Calculated properties

Compound; Symmetry; System; Method; Remark; Result
3C-SiC; F-43m; Cl on C's site, charge +2, 1 unpaired electron, no free-carrier scattering, 1e20 defects/cm³; HSE06 (partly with r2SCAN force constants) + T-matrix and Boltzmann transport; "the same calculation in r2SCAN missed its lab check on dopants that give free carriers; leaves out scattering by the defect's spin or reorientation; may not be converged in the phonon mesh; from a small supercell, whose images affect the defect strongly"; lattice thermal conductivity κL at 300 K in the mass-only approximation for defect scattering 388 W/(m K)
zinc-blende gallium arsenide; F4̄3m, No. 216; C in an interstitial position (Cᵢ), neutral, 2 unpaired electrons, 1e20 defects/cm³; HSE06 (partly with r2SCAN force constants) + T-matrix and Boltzmann transport; "the same calculation in r2SCAN missed its lab check; leaves out scattering by the defect's spin or reorientation; from a small supercell, whose images affect the defect strongly; rough, as an atom is too loosely held to be harmonic"; "κL (300 K, boundary MFP 20 nm) 5.86 W/(m K); κL (300 K, boundary MFP 100 nm) 11.5 W/(m K); κL (300 K, boundary MFP 1000 nm) 19.5 W/(m K)"
2H-aluminum nitride; -; Au substitutional on Al (Au_Al), neutral, 2 unpaired electrons, 1e20 defects/cm³, averaged over directions; PBEsol (partly with r2SCAN force constants) + T-matrix and Boltzmann transport; "the same calculation in r2SCAN missed its lab check; leaves out scattering by the defect's spin or reorientation; rough, as its electronic state depends on the k-points; sensitive to a small gap between the defect's levels"; "κL (300 K, boundary MFP 20 nm) 26.1 W/(m K); κL (300 K, boundary MFP 100 nm) 49.1 W/(m K); κL (300 K, boundary MFP 1000 nm) 66.3 W/(m K)"
beta-silicon nitride; -; Al substitutional on Si (Al_Si), neutral, 1 unpaired electron, 1e20 defects/cm³; r2SCAN + T-matrix and Boltzmann transport; "this method missed its lab check; leaves out scattering by the defect's spin or reorientation; this method makes the pure crystal's conductivity far too high; sensitive to a small gap between the defect's levels"; "lattice thermal conductivity perpendicular to the c axis at 300 K 92.7 W/(m K); phonon thermal conductivity parallel to the c-axis at T = 300 K 187 W/(m K)"
carbon; Fd3̄m, No. 227; substitutional Ni (Ni_C), charge +2, no free-carrier scattering; r2SCAN + T-matrix and Boltzmann transport; "this method missed its lab check on dopants that give free carriers; rough, as it's largely extrapolated to long waves"; 300 K lattice thermal conductivity at a defect density of 1E21 cm-3 178 W/(m K)
zincite (zinc oxide); -; Ag substitutional on Zn (Ag_Zn), charge -1, no free-carrier scattering, 1e20 defects/cm³, averaged over directions; HSE06 (partly with r2SCAN force constants) + T-matrix and Boltzmann transport; "the same calculation in r2SCAN missed its lab check on dopants that give free carriers; the defect's scattering is probably a little low"; "κL (300 K, boundary MFP 20 nm) 9.02 W/(m K); κL (300 K, boundary MFP 100 nm) 15.6 W/(m K); κL (300 K, boundary MFP 1000 nm) 22.5 W/(m K)"
ZnInGaO4; R3m; ordered model; r2SCAN + Boltzmann transport (3- and 4-phonon and isotope scattering); "not checked against measurements; the real, disordered material conducts heat much less well"; phonon thermal conductivity parallel to the c-axis at T = 300 K 17.3 W/(m K)
boron nitride; F4̄3m, No. 216; H substitutional on N (H_N), neutral, H relaxed off the site; HSE06 (partly with r2SCAN force constants) + T-matrix and Boltzmann transport; "the same calculation in r2SCAN missed its lab check; from a small supercell, whose images affect the defect strongly; rough, as a distortion around the defect is nearly unstable"; "lattice thermal conductivity at 300 K for a defect concentration of 1 × 10¹⁷ cm⁻³ 900 W/(m K); κph (T = 300 K, n_def = 1 × 10¹⁸ cm⁻³) 860 W/(m K); κph (T = 300 K, n_def = 1 × 10¹⁹ cm⁻³) 662 W/(m K); lattice thermal conductivity at 300 K for a defect concentration of 1 × 10²⁰ cm⁻³ 310 W/(m K); 300 K lattice thermal conductivity at a defect density of 1E21 cm-3 100 W/(m K)"
diamond cubic Si; Fd-3m; Se on Si's site, neutral, 1e20 defects/cm³; PBEsol (partly with r2SCAN force constants) + T-matrix and Boltzmann transport; "the same calculation in r2SCAN missed its lab check; rough, as its electronic state depends on the k-points; the force constants are rough; sensitive to a small gap between the defect's levels"; "lattice thermal conductivity κL at 300 K in the mass-only approximation for defect scattering 82.9 W/(m K); lattice thermal conductivity at 300 K with defect scattering from force-constant changes only 70.2 W/(m K)"
zinc-blende GeSi; F-43m; interstitial Pt, ordered model, neutral, 1e20 defects/cm³; HSE06 (partly with r2SCAN force constants) + T-matrix and Boltzmann transport; "the same calculation in r2SCAN missed its lab check; may not be converged in the phonon mesh; from a small supercell, whose images affect the defect strongly; the real, disordered material conducts heat much less well; rough, as an atom is too loosely held to be harmonic"; lattice thermal conductivity at 300 K with defect scattering from force-constant changes only (defect mass neglected) 64.3 W/(m K)
alpha-alumina; -; Se substitutional on O (Se_O), charge +4, Se relaxed off the site, like an interstitial beside a vacancy, no free-carrier scattering, 1e20 defects/cm³, averaged over directions; r2SCAN + T-matrix and Boltzmann transport; this method missed its lab check on dopants that give free carriers; lattice thermal conductivity κL at 300 K in the mass-only approximation for defect scattering 32.5 W/(m K)
beta-gallium oxide; C2/m, No. 12; K substitutional on Ga (K_Ga), octahedral Ga site, charge -2, no free-carrier scattering, 1e20 defects/cm³, axes b < c < a; r2SCAN + T-matrix and Boltzmann transport; "this method missed its lab check on dopants that give free carriers; the defect's scattering is probably a little low"; "κL along a at 300 K 11.2 W/(m K); lattice contribution to the thermal conductivity along [010] at 300 K 17.4 W/(m K); κ_lat normal to the ab plane at 300 K 14.5 W/(m K)"